Computed values

According to r2SCAN+rVV10, wurtzite ZnO with 4.17% Be on the cation sublattice (zero external stress, random alloy modelled by one Zn46Be2O48 SQS, no domain walls) (remark: this method missed its lab check) has a d33 piezoelectric coefficient of 11.7 pm/V, a d31 piezoelectric coefficient of -5.9 pm/V, a d15 piezoelectric coefficient of -13.5 pm/V and a d33,f piezo coefficient of a clamped thin film (c-axis direction) of 5.67 pm/V.
At the r2SCAN with semicore states level, an O atom (bonded to 2 In, 1 Ga and 1 Zn at 1.88 to 2.32 Å) in a-InGaZnO4 model prepared by cooling at 3 K/ps (defect-free quenched configuration #4) (remark: such values missed their lab check; a learned potential made the glass; the sign means little, as η is near 1) shows a ¹⁷O quadrupolar coupling constant C_Q of -3.20 MHz.
According to CCSD(T)//PBE0-D3(BJ), the gas-phase reaction WBr5 + NH3 → WBr4(NH2) + HBr (remark: not checked against measurements; spin-orbit coupling is treated only roughly; the barrier from the reactants' complex may be much higher) has an enthalpy of activation at 298 K (one step, relative to separated reactants) of 27.6 kJ mol⁻¹.
According to transition-state theory on rev-vdW-DF2//r2SCAN+rVV10, the reaction O-[C4H12NSi]* + HfCp2Me2 → O-Hf(C5H5)2Me* + [C4H12NSi]Me (HfCp2Me2 = bis(cyclopentadienyl)dimethylhafnium) at a full inhibitor layer of bis(dimethylamino)dimethylsilane (bound by SiMe2(NMe2)2 + H* → SiC4H12N* + C2H7N; 1.7 per nm²) on amorphous HfO2 with 6.7 OH per nm² (1.19 nm² cell, gas at 10 Pa) (remark: not checked against measurements; a higher saddle may lie on the way; from a constrained structure, not a true saddle; one patch of a glass that a learned potential made; with estimated vibrations) has a log10 k_fwd (k_fwd in s⁻¹, adsorbed reactant) at 250 °C of -21.0.
According to r2SCAN, Cu occupying the Ni sublattice at the Σ9 (221)[1-10] symmetric tilt boundary of CsCl-structured NiAl (1.35 at/nm² of solute) (remark: not checked against measurements; a lower structure may exist) has an E_seg at the most stable site vs. the same site type in bulk NiAl (negative if bound) of -0.36 eV.
At the LAK on r2SCAN geometries level, a Zn atom (bonded to 4 O; 3.49 Å from the defect) at an O vacancy holding one H (charge +1; as H on metal; the missing O was bonded to 2 Ga and 1 Zn; nearest metals Ga at 1.7 Å, Zn at 1.8 Å, Ga at 3.0 Å, Zn at 3.5 Å and Zn at 3.5 Å) in non-crystalline Ga-Zn oxide of metal composition Ga:Zn = 1:5 (remark: such values missed their lab check; a learned potential made the glass; includes a lasting rearrangement of the glass) shows a ⁶⁷Zn quadrupole coupling C_Q (eQV_zz/h) of -27.5 MHz.
According to ωB97M-V/SMD//B3LYP-D4 with no outer waters, the aqueous conversion of [Cu(NO2)(H2O)3] (roughly tetrahedral, singlet, ligand bound by 1 N) to [Cu(NO2)(H2O)] (linear, singlet, ligand bound by 1 N) (balanced by liquid water; ligand, in any protonation state: nitrite) (remark: not checked against measurements) has a ΔG° at 25 °C of -6.1 kJ mol⁻¹.
According to r2SCAN+rVV10, the band of the bend of OH bonded to Hf (mixed with the torsion of OH bonded to Si; one mode per cell) at the reacting site after the step O-HfCl3* + H2O → O-HfCl2(OH)* + HCl (earlier: HfCl4 binds at O-H and loses Cl as HCl) on hydroxylated α-cristobalite SiO2(101) (single silanols, 4.9 OH/nm²) (cell covering 1.6 square nanometres) (remark: the product may have lower forms) has a portion of the band attributable to the stated motion of 61 %.